DFT results

Q: What does HISS give for a Si vacancy near the Si3N4/Si(111) interface (7.0 Å into the Si from interface 1, at a site bonded to 4 Si) (remark: one site in one model; the same calculation in HSE06 missed its lab check)?
A: The +2/+1 trap level above the silicon valence band edge is 0.09 eV, the +1/0 trap level above the silicon valence band edge is 0.23 eV and the 0/-1 trap level above the silicon valence band edge is 1.01 eV.

Q: What does TASK on r2SCAN+rVV10 geometries give for an orthorhombic (Pca2_1) Hf0.5Zr0.5O2(001) ferroelectric capacitor with W(110) electrodes at zero bias (8 cation planes thick, ordered alloy, bcc W strained to fit the film, abrupt single-domain model, polarization counted from cubic fluorite, with Zr in place of all the outermost cations at its top interface, at the bottom electrode) (remark: the same calculation in r2SCAN+rVV10 missed its lab check; includes any change in the interface's bonding)?
A: The change in electron Schottky barrier height on polarization reversal (P away from minus toward the electrode) is -0.51 eV.